Simulation summary

Q: What does DFT-PBEsol give for ordered Zn₀.₂₅Cd₀.₇₅SbP (space group No. 1)?
A: The transverse sound velocity v_t of the polycrystalline aggregate is 1.936 km/s and the θ_D from the mean sound velocity is 220.5 K.

Task: estimate the SevenNet-0 (machine-learned potential) result for ZrTi5O3 (space group P31m).
Answer: transverse sound velocity v_t of the polycrystalline aggregate 3.537 km/s and θ_D from the mean sound velocity 504.9 K

Q: What does PET-OMAD-S (machine-learned potential) give for the Pd-Sn-Pb compound Pd₆SnPb (space group No. 225)?
A: The transverse sound velocity v_t of the polycrystalline aggregate is 2.131 km/s and the θ_D from the mean sound velocity is 282.2 K.

Q: What does PET-OMat-S (machine-learned potential) give for the Ca-Ni-Pd-Rh compound Ca₆Ni₃PdRh₂ (space group No. 71)?
A: The transverse sound velocity v_t of the polycrystalline aggregate is 1.732 km/s and the θ_D from the mean sound velocity is 213.2 K.